First-principles data

## chalcopyrite zinc tin diphosphide, +3% (110) biaxial strain
HSE06 results
theoretical minimum direct energy gap: 1.229 eV
E_strain: 18.95 meV atom⁻¹
mean in-plane stress σ_∥ (positive = tensile): 4.403 GPa
observed: ZnSnP2 (chalcopyrite, I-42d): band gap = 1.45 eV (300 K, direct, undoped)